Calculated properties

Crystal	Functional	d_min (film–substrate) [Å]	Dipole-induced potential shift at the interface [eV]
hexagonal NdGa₂(0001)/tetragonal ThSiO₄(100) interface	r²SCAN+rVV10	2.47	0.952
cubic Au(111)/cubic Li₂Se(111) interface	r²SCAN+rVV10	2.63	1.61